ordered MoTe₀.₂₅S₁.₇₅ [R3m, No. 160] was studied in SG4, where its CBM effective mass equals 0.69 mₑ.

Within rVV10, a two-dimensional (2D) nanosheet of Ga₂InSe₂Te [Cm, No. 8] (thickness of 2 layers) is found to have a CBM effective mass of 0.12 mₑ.

Within OFR2, K3In2Br5 [I4/mmm] is found to have a CBM effective mass of 0.38 mₑ.

Within DFT-PBEsol, Li₂MgSSiTe₃ [Cm, No. 8] is found to have a CBM effective mass of 0.37 mₑ.

Within DFT-PBEsol, Ge₂N₈Si₃Sn [Cc, No. 9] is found to have a CBM effective mass of 0.35 mₑ.

A two-dimensional (2D) nanosheet of GeS₄Se₆Sn₄ [Cm, No. 8] (layer count 1) was studied in HSE06+D3(BJ), where its CBM effective mass equals 0.35 mₑ.

Within rev-vdW-DF2, a two-dimensional (2D) nanosheet of At₂Pb [R-3m, No. 166] (layer count 1) is found to have a CBM effective mass of 0.19 mₑ.

Within DFT-r2SCAN, Fr₂Te₃Zn₂ [C2/m, No. 12] is found to have a CBM effective mass of 0.36 mₑ.

Cs₂S₄SrZn₂ [C2/m, No. 12] was studied in DFT-PBEsol, where its CBM effective mass equals 0.28 mₑ.

BaHSeI [Cmc21] was studied in DFT-PBEsol (remark: doubtful), where its CBM effective mass equals 0.69 mₑ.

Within MS0, Li2YLuS4 [I-4m2] is found to have a CBM effective mass of 0.39 mₑ.

FeS₆Ta₂ [Cm, No. 8] was studied in rVV10, where its CBM effective mass equals 1.33 mₑ.

Mg₂O₄Zr [C2/m, No. 12] was studied in AM05, where its CBM effective mass equals 0.92 mₑ.

Within DFT (LDA), Mg2Zn4GeO8 [I4/mmm] is found to have a CBM effective mass of 0.26 mₑ.

Within DFT-r2SCAN, Al₄As₂CdP₂S [Pm, No. 6] is found to have a CBM effective mass of 0.33 mₑ.

Within DFT-PBEsol, Mg4SeTe3 [Amm2] is found to have a CBM effective mass of 0.20 mₑ.

Within DFT-r2SCAN, a sheet of InSiTe3 is found to have a CBM effective mass of 0.35 mₑ.

Within DFT-PBEsol, Li2Al2Se3S [C2] is found to have a CBM effective mass of 0.41 mₑ.

Within rVV10, a two-dimensional (2D) nanosheet of PtSe₈Sn₂Zr [C2, No. 5] (layer count 1) is found to have a CBM effective mass of 0.52 mₑ.

Within DFT (LDA), Cd₂Hg₂S₃Se₃Zn₂ [Cm, No. 8] (remark: doubtful: the gap is so narrow that the bands may be inverted) is found to have a CBM effective mass of 0.03 mₑ.

Al₂Na₄Sc₂Se₅Te₃ [Cm, No. 8] was studied in vdW-DF2, where its CBM effective mass equals 0.36 mₑ.

Cd4Sn2Se3S5 [Pm] was studied in optPBE-vdW, where its CBM effective mass equals 0.19 mₑ.

CsKLi₂Se₄Ti [P2, No. 3] was studied in DFT-PBEsol (remark: doubtful), where its CBM effective mass equals 1.78 mₑ.

Cd₂K₂SSe₂ [C2/m, No. 12] was studied in DFT-PBEsol, where its CBM effective mass equals 0.19 mₑ.